Computed values

We ran AM05 on cubic RhV (Pm-3m) (on the lattice of VCo) and found that its average DOS within approximately ±0.2 eV of the Fermi level is 1.588 states/eV per atom, its average Fermi velocity is 3.296 10⁵ m/s, its spin polarization ratio near the Fermi energy is 19.43 % and its largest local magnetic moment (spin contribution) is 0.842 μ_B. When orthorhombic Mo5Nb (Cmmm) (on the lattice of VMo5) is calculated with r²SCAN, the calculated electronic band gap is 0.0 eV. We ran MACE-MPA-0+D3(BJ) (machine-learned potential) on Hf2Se4I3Br (P1) and found that its bulk elastic modulus is 26 GPa. When rhombohedral Pb2CdAs2 (R-3m) is calculated with HSE06, the average DOS within approximately ±0.2 eV of the Fermi level is 0.235 states/eV per atom. We ran GAM on In2GaAlP4 (P3m1) (at 2 GPa) and found that its minimum optical phonon frequency ω_min at the Γ point (imaginary modes negative) is 50.79 1/cm. We ran HISS on triclinic In2Ga2TeS3Se2 (P1) and found that its calculated electronic band gap is 2.6 eV. We ran PBEsol on MgZrP2 (R-3m) and found that its V/N is 19 A^3/atom. We ran r²SCAN on Mg4CdSSe4 (Imm2) and found that its cell length a is 4.194 angstrom, its b is 20.91 angstrom, its lattice parameter c is 5.918 angstrom, its mass density is 3.567 g/cm^3 and its average nearest-neighbor distance is 2.531 angstrom. When cubic InPtZrLi (F-43m) is calculated with PBEsol, the bulk elastic modulus is 134 GPa. When rhombohedral SrCaF2 (R-3m) is calculated with vdW-DF3-opt1, the formation enthalpy is -3.0 eV atom⁻¹. When rhombohedral ZnK2RbCsAs2 (R3m) is calculated with r²SCAN, the minimum optical phonon frequency ω_min at the Γ point (imaginary modes negative) is 28.54 1/cm. We ran PBEsol on Nb2PtNi (I4/mmm) and found that its product of resistivity and electron mean free path, averaged over directions is 7.454 10⁻¹⁶ Ω m², its in-plane ρ_0 × λ (⊥ c) is 7.258 10⁻¹⁶ Ω m², its ρ_0λ along c is 7.877 10⁻¹⁶ Ω m² and its Poisson's ratio from the Hill-averaged bulk and shear moduli is 0.331. When rhombohedral Zn3Ni3Si (R-3m) is calculated with HISS, the minimum optical phonon frequency ω_min at the Γ point (imaginary modes negative) is 62.13 1/cm. We ran r2SCAN+D3(BJ) on rock-salt InAs (-4.5% uniaxial strain along [110], other dimensions held) (remark: doubtful) and found that its E_strain is 21.33 meV/atom. We ran PBEsol on monoclinic NiCaBa (P21/m) (+2% uniaxial strain along [100], other dimensions held) and found that its E_strain is 1.096 meV/atom and its σ (uniaxial, tension positive) is 0.503 GPa. We ran PBEsol on rhombohedral LaLi2CsI6 (R3) and found that its polycrystalline shear modulus in the Voigt-Reuss-Hill approximation is 4.87 GPa, its Young's modulus E in the Hill approximation is 12.97 GPa, its single-crystal elastic constant C11 is 23.68 GPa, its single-crystal elastic constant C12 is 12.70 GPa, its single-crystal elastic constant C13 is 7.30 GPa and its single-crystal elastic constant C33 is 16.83 GPa. We ran PBEsol on tetragonal AlRu3Mo2 (P4/mmm) (remark: without LO-TO splitting) and found that its highest phonon wavenumber at q = 0 (without LO–TO splitting) is 338 1/cm. We ran SCAN on rhombohedral AuCs2F (R-3m) and found that its formation enthalpy is -1.6 eV atom⁻¹. When tetragonal ZnAgAu2 (P4/mmm) (at 12 GPa) is calculated with HISS, the average DOS within approximately ±0.2 eV of the Fermi level is 0.219 states/eV per atom and the average Fermi velocity is 13.12 10⁵ m/s. We ran r²SCAN on cubic Cu4PdHf (F-43m) and found that its mass density is 11.22 g/cm^3, its average nearest-neighbor distance is 2.548 angstrom, its cell length a is 6.833 angstrom and its ⟨d_NN⟩ (Pd site, 16-fold coordination) is 2.864 angstrom. We ran r²SCAN on AgNa2BiBr6 (R3) (on the lattice of KNa2BiBr6) and found that its minimum optical phonon frequency ω_min at the Γ point (imaginary modes negative) is 29.60 1/cm, its ε_∞ (isotropic average) is 3.897, its n_∞ (orientational average) is 1.974 and its birefringence (n_e − n_o) is 0.034. When tetragonal Nb3Ta2Ti (P4/mmm) is calculated with WC, the average DOS within approximately ±0.2 eV of the Fermi level is 1.688 states/eV per atom. When rhombohedral InGa4P2Bi3 (R3m) is calculated with LAK, the average DOS within approximately ±0.2 eV of the Fermi level is 0.060 states/eV per atom. When monoclinic SnSrSb2O8 (C2/m) is calculated with GW (G0W0 from r2SCAN), the calculated minimum vertical band gap is 4.002 eV. When rhombohedral Hg2SeTe (R3m) (+3% biaxial strain in the (11-20) plane) is calculated with Stillinger-Weber (force field), the minimum optical phonon frequency ω_min at the Γ point (imaginary modes negative) is 27.46 1/cm. We ran MACE-MPA-0 (machine-learned potential) on orthorhombic Ti2Y2SiGe (Imma) and found that its polycrystalline shear wave velocity is 3.275 km/s and its Debye temperature from elastic constants is 394.2 K. We ran HSE06 on cubic AlIrRuTi (F-43m) and found that its V/N is 14 A^3/atom. When hexagonal AlScSi (P-62m) is calculated with SG4, the formation enthalpy is -0.6 eV atom⁻¹. When unstrained Sc2S3 (Fddd) is measured, the band gap is 2.8 eV. When monoclinic Sc2S3 (C2/m) (-1.5% uniaxial strain along [010]) is calculated with LDA, the calculated electronic band gap is 0.8 eV. When ScTiPt4Al2 (P4/mmm) (on the lattice of ScTiNi4Al2) is calculated with r2SCAN+rVV10, the average DOS within approximately ±0.2 eV of the Fermi level is 0.516 states/eV per atom. We ran PBEsol on Sc2Co2Al (Immm) (remark: without LO-TO splitting) and found that its highest phonon wavenumber at q = 0 (without LO–TO splitting) is 364 1/cm. We ran HSE06 on CdHgSe2 (I-42d) and found that its calculated electronic band gap is 0.7 eV.